Simulation summary

r²SCAN predicts that Au3Sc3Sb4 in I-43d, #220 has a net moment of 0.00 μB per atom.